DFT-PBE predicts that Cd2Zn3Se2Te3 (R3m) has an elastic constant C33 of 80.16 GPa, an elastic constant C44 of 16.22 GPa, a Poisson's ratio (Hill average) of 0.311, a longitudinal speed of sound in a polycrystal of 3.542 km/s, a transverse speed of sound in a polycrystal of 1.853 km/s and an elastic Debye temperature of 199.5 K. DFT-PBE predicts that 10H-zinc sulfide (P63mc, hexagonal) (pressurized to 1.5 GPa) has a change in volume of -2.043 %. PBE+U predicts that Mn3Co9O16 (P-4m2, tetragonal) has a volume of 10.0 Å³ per atom. DFT (LDA) gives RuGe2 (Cmce) (remark: doubtful: it includes the strain energy of another functional's geometry) an energy of formation of -0.13 eV per atom. GFN1-xTB (tight binding) gives Ga2AlAs3 (Imm2, orthorhombic) a volume of 23.2 Å³ per atom. SevenNet-0 (machine-learned potential) gives a sheet of WSe2 (remark: without LO-TO splitting) a top optical phonon of 292 cm⁻¹. DFT (LDA) predicts that tungsten trisulfide (P4/ncc, tetragonal) has an energy of formation of -0.52 eV per atom. DFT (LDA) gives rutile SnO2 (P42/mnm) (+1.6% biaxial strain in the (001) plane) an energy relative to the unstrained cell of 5.685 meV/atom and a mean in-plane stress, positive in tension of 4.733 GPa.